Calculated properties

- HoRh6GeSi3(10-11) surface in P-6m2, no. 187: BEEF-vdW, on RPBE's structures BEEF-vdW-computed energy of adsorption for CO -1.71 eV
- vanadium(110) surface in Im-3m, no. 229, slab: large: BEEF-vdW, on RPBE's structures BEEF-vdW-computed energy of adsorption for CO -2.42 eV
- LaPt2Al2 in P4/nmm, (112) surface, slab: large: BEEF-vdW, on RPBE's structures BEEF-vdW-computed energy of adsorption for CO -0.88 eV
- V6IrGe(100) surface in Pm-3, no. 200: BEEF-vdW, on RPBE's structures BEEF-vdW-computed energy of adsorption for CO -2.19 eV
- NbAu2(10-11) surface in P6/mmm, no. 191: BEEF-vdW, on RPBE's structures BEEF-vdW-computed energy of adsorption for CO -1.20 eV
- TaNb6Al(100) surface in Cmmm, no. 65, slab: large: BEEF-vdW, on RPBE's structures BEEF-vdW-computed energy of adsorption for CO -2.34 eV
- Ti2MoCu in P4/mmm, (001) surface: BEEF-vdW, on RPBE's structures BEEF-vdW-computed energy of adsorption for CO -2.92 eV
- Ta3Ru5B2(110) surface in P4/mbm, no. 127, slab: large: BEEF-vdW, on RPBE's structures BEEF-vdW-computed energy of adsorption for CO -3.59 eV
- Zr4V4Ni3Ru(001) surface in Pm, no. 6, slab: large: BEEF-vdW, on RPBE's structures BEEF-vdW-computed energy of adsorption for CO -2.38 eV
- platinum digermanide(101) surface in Pnnm, no. 58: BEEF-vdW, on RPBE's structures BEEF-vdW-computed energy of adsorption for CO -0.87 eV
- ThAg8Al4 in I4/mmm, (110) surface: BEEF-vdW, on RPBE's structures BEEF-vdW-computed energy of adsorption for CO -0.65 eV
- CaRh6Si3As in P-6m2, (10-11) surface: BEEF-vdW, on RPBE's structures BEEF-vdW-computed energy of adsorption for CO -2.01 eV
- V6MnGa(11-20) surface in R-3m, no. 166, slab: large: BEEF-vdW, on RPBE's structures BEEF-vdW-computed energy of adsorption for CO -2.47 eV
- Ta2NbC3(01-12) surface in P-3m1, no. 164, slab: large: BEEF-vdW, on RPBE's structures BEEF-vdW-computed energy of adsorption for CO -0.73 eV
- Ta3V7Si6(010) surface in Cm, no. 8, slab: large: BEEF-vdW, on RPBE's structures BEEF-vdW-computed energy of adsorption for CO -2.27 eV
- ZrPd6Zn(201) surface in P4/mmm, no. 123, slab: large: BEEF-vdW, on RPBE's structures BEEF-vdW-computed energy of adsorption for CO -1.71 eV
- AlB2-type titanium diboride(10-10) surface, slab: large: BEEF-vdW, on RPBE's structures BEEF-vdW-computed energy of adsorption for CO -1.60 eV
- Ta3Ga2N(110) surface in P4132, no. 213: BEEF-vdW, on RPBE's structures BEEF-vdW-computed energy of adsorption for CO -2.33 eV
- Zr2TaC2 in C2/c, (10-1) surface: BEEF-vdW, on RPBE's structures BEEF-vdW-computed energy of adsorption for CO -3.52 eV
- C15 ZrMo2(311) surface: BEEF-vdW, on RPBE's structures BEEF-vdW-computed energy of adsorption for CO -2.69 eV
- Ta3AlC2 MAX phase(10-10) surface: BEEF-vdW, on RPBE's structures BEEF-vdW-computed energy of adsorption for CO -1.40 eV
- CaF2-type cobalt disilicide(111) surface: BEEF-vdW, on RPBE's structures BEEF-vdW-computed energy of adsorption for CO -1.39 eV